Simulation summary

r²SCAN+rVV10 run on unsupported monoclinic θ-Al₂O₃(001) film (C2/m, 6 cation layers), indexed on a 11.8 × 2.9 × 5.6 Å cell, 2×1 cell, with 1 × (O replaced by 2 F) on each face per 34 Å² cell (remark: not checked against measurements) finished: effective coordination number in cation layer 1 (counted from the surface, mean of both faces) = 4.8, effective coordination number in cation layer 2 (counted from the surface, mean of both faces) = 4.9, effective coordination number in cation layer 3 (counted from the surface, mean of both faces) = 4.9
r²SCAN+rVV10 run on perovskite SrTiO3, (111) film clamped to the lattice of BaSnO3, space group Cc, pseudocubic axes a ≤ b ≤ c (remark: this method missed its lab check; the cell is polar, so this may be a frozen ferroelectric's response; r2SCAN+rVV10 missed a lab check of how strain shifts anatase's soft mode; omits the quantum motion that keeps real SrTiO3 non-polar) finished: soft-mode frequency along a = 124 cm-1, soft-mode frequency along b = 74 cm-1, soft-mode frequency along c = 74 cm-1, soft-mode share of the ionic permittivity along a = 0.33, soft-mode share of the ionic permittivity along b = 0.22, soft-mode share of the ionic permittivity along c = 0.23